formula & symmetry & system & method & remark & result \\
\hline
CoPdNi & I4mm, no. 107 & - & LAK & - & magnetization M 1.05 Bohr magnetons per atom \\
EuIn$_{2}$Al$_{2}$ & Imm2, no. 44 & - & LAK & - & largest atomic spin magnetic moment 6.483 μB \\
HfSn2SiO8 & Cmm2 & - & SevenNet-l3i5+D3(BJ) (machine-learned potential) & - & softest optical mode frequency at q = 0 (negative if unstable) 101.1 cm^-1 \\
PdNi4 & R-3m & no spin & PBEsol & doubtful & c lattice constant 30.28 Å \\
ordered Ge$_{0.5}$Si$_{0.5}$O$_{2}$ & P2$_{1}$, no. 4 & - & r2SCAN & - & unit-cell parameter a 4.951 Å; unit cell dimension b 8.371 Å; c lattice constant 5.094 Å; D$_{calc}$ 2.961 g cm⁻³; mean distance to the closest neighbouring atom 1.632 Å; conventional unit cell angle β 119.0 ° \\
B$_{3}$P$_{2}$As & I$\bar{4}$m2, no. 119 & ε_[100] = +0.5%, uniaxial & PBEsol & - & mean atomic volume 12.3 Å³/atom \\
PbAs$_{2}$O$_{6}$ & P$\bar{3}$1m, no. 162 & - & PET-OMat-S (machine-learned potential) & - & mean atomic volume 13.3 Å³/atom \\
V2CSi & R-3m & +1.5% biaxial strain in the (0001) plane & PW91 & doubtful: the average over energy may be far from the value at the Fermi level itself, and can even change the other way & mean density of states in a window of roughly ±0.2 eV centred on E$_{F}$ 1.025 states/eV per atom \\